DFT results

| formula | method | remark | length of the breaking C-C bond at the TS [Å] | ν_imag of the transition state (magnitude, slab frozen) [1/cm] | net atomic Bader charges summed over the adsorbate in the transition state [e] | zero-point energy contribution to the forward activation barrier [eV] |
|---|---|---|---|---|---|---|
| elementary step CH3C(C)(CH3)NH2* + * → CH3C(CH3)NH2* + C* on Rh(111) | rev-vdW-DF2 | the barrier may be too low, as DFT didn't follow the whole path | 2.53 | 38 | 0.13 | -0.08 |
| the reaction CCO* → CO* + C* on Ir(211) | rev-vdW-DF2 | - | 1.76 | 458 | -0.53 | -0.03 |
| the reaction CCHCCCH(C)O* → CCHCC* + CCHO* on Ru(10-15) | rev-vdW-DF2 | - | 1.95 | 526 | -2.15 | -0.07 |
| breakdown of CCCHCHCHCC already adsorbed on molybdenum (110) into CHCHCC* and CHCC* | rev-vdW-DF2 | - | 2.16 | 317 | -2.99 | -0.12 |